Calculated properties

a-SiO₂ slab with 4.1 surface OH per nm², full inhibitor layer of benzaldehyde (bound by benzaldehyde + H* → C7H7O*), grafting density 3.4 molecules/nm², 1.45 nm² simulation cell / r2SCAN+rVV10 (remark: one patch of a glass that a learned potential made; the slab has a lower form; this layer may not form) / mean interatomic distance of the C-O bonds to the surface 1.44 angstrom / mean net Bader charge of the largest adsorbed fragment per molecule 0.59 e / inhibitor-induced change in the dipole moment of the cell, relative to the uninhibited surface, positive if its positive end points away from the surface 0.95 e Å
gaseous SeMe, name: methylselenium / ωB97M-V//ωB97X-D3(BJ) (remark: not checked against measurements) / vertical ionization energy 8.87 eV / adiabatic IP 8.85 eV / vertical electron affinity EA_v 1.63 eV / adiabatic electron affinity EA_ad 1.65 eV / anion vertical electron detachment energy (VEDE) 1.70 eV
wurtzite AlN with Nd on 25% of the cation sites, stress-free, one quasi-random Al36Nd12N48 cell, single domain / r2SCAN+rVV10 (remark: this method missed its lab check) / piezoelectric charge constant d33 8.1 pm/V / piezoelectric charge constant d31 -4.0 pm/V / piezoelectric charge constant d15 -7.5 pm/V / d33,f (clamped film, along c) 5.01 pm/V
anatase TiO2 (space group I41/amd), Al on Ti's site, charge +1, spin 1, about Cs symmetry, nucleus: Al with 6 O at 1.87 to 2.06 Å, part of the defect, 1.98 Å from the atom with the most spin / HSE (remark: a lower, rearranged state exists; the sign means little, as η is near 1) / ²⁷Al quadrupolar coupling constant 4.52 MHz / electric field gradient asymmetry parameter 0.93
gas-phase dissociation TaCpCl4 → TaCl4 + Cp / PBE0-D3(BJ)//ωB97X-D3(BJ) (remark: not checked against measurements) / dissociation energy at 0 K 2.90 eV
clean Ru(0001) surface, reaction Ru(EtCp)(NC4H4) → C11H12NRu* + H* (by C-H scission; Ru(EtCp)(NC4H4) = (ethylcyclopentadienyl)(pyrrolyl)ruthenium) at a full inhibitor layer of (dimethylamino)trimethylsilane (bound by SiMe3(NMe2) → SiC5H14N* + ½ H2; 1.9 per nm²), at a gas pressure of 10 Pa, in a 1.57 nm² simulation cell / transition-state theory on optB88-vdW//r2SCAN+rVV10 (remark: not checked against measurements; from a constrained structure, not a true saddle; the inhibitors move aside, over an unknown barrier; the top may be a constrained point on the way into the layer; with estimated vibrations) / Arrhenius activation energy of the reaction from the adsorbed state at 250 °C 0.48 eV / base-10 logarithm of the unimolecular rate constant from the adsorbed state in s⁻¹ at 250 °C 7.5 / log10 of the backward rate constant (s⁻¹) at 250 °C 7.3 / lg of the reactive collision probability at the surface at 250 °C -3.6
amorphous In-Ga-Zn oxide (In:Ga:Zn = 10:1:1), O atom (neighbours In at 2.04 Å (which has 5 O), In at 2.07 Å (6 O), In at 2.14 Å (6 O), In at 2.45 Å (7 O)), defect-free, quenched sample 4, rearranged to a lower form, 1 eV broadening, energy scale calibrated to ZnO's measured peak / LAK with a full core hole on r2SCAN geometries (remark: not checked against measurements; a learned potential made the glass) / oxygen K-edge photoabsorption cross section at peak 1 of 3 1.00 Mb / absolute height of the 2nd of 3 peaks in the oxygen K-edge absorption spectrum 0.86 Mb / photoabsorption cross-section σ at the 3rd of 3 O K-edge peaks 0.35 Mb
zinc blende Ge₀.₅Si₀.₅ (space group F4̄3m, #216), Sr atom occupying a Si lattice site (Sr(Si)) / r2SCAN with HSE06 band edges (remark: not converged with the cell's size) / zero-phonon transition energy for hole capture by the q = -1 defect 0.66 eV
cleavage of the Ge–H bond in the germanium cluster model Ge(GeH₃)₂F–H by HF in aqueous solution, 3 extra explicit H2O, [etchant] = 1 M, associative pathway / LC-ωPBE-D3(BJ)/SMD//B3LYP-D4 (remark: this method missed its lab check; ωB97M-V's barriers for Ge and SiGe are far above those from measured etch rates) / Gibbs free energy barrier at 25 °C (largest rise from the reactants or any preceding minimum) 126.6 kJ/mol / log10 of the Eyring rate constant per bond (s⁻¹) at 25 °C and 1 M etchant -9.4
first intermediate in the aqueous cleavage of the Ge-O bond of GeF3-OGe(OH)3 (a cluster model of GeO2) by H2O2 (keeping its O-O bond), 3 further explicit waters, etchant at 1 mol/L, associative path; at this point: adduct / B3LYP-D4/C-PCM / distance between the central Ge and the leaving O 1.755 angstrom
a-In–Ga–Zn–O with cation ratio In:Ga:Zn = 2:1:1, O atom (bonded to 2 In, 1 Ga and 1 Zn; 3.40 Å from the defect) at interstitial H (charge +1; as a hydroxyl; nearest metals In at 2.6 Å, In at 2.7 Å, In at 2.7 Å, Zn at 2.8 Å and Ga at 3.2 Å) / HSE06 on r2SCAN geometries (remark: such values missed their lab check; a learned potential made the glass) / ¹⁷O NMR quadrupolar coupling parameter C_Q 2.39 MHz
interstitial Ga in amorphous SiBCN containing 8% H, q = +1, cell-to-cell mean / HSE06 on r2SCAN geometries (remark: not checked against measurements; the glass is a bond-switching model; the guest binds to a flaw of the glass in some cells; may be too low, as a lower state was found; a lower path may be missing) / migration energy barrier to a distance of 10 Å, referenced to the lowest site 2.28 eV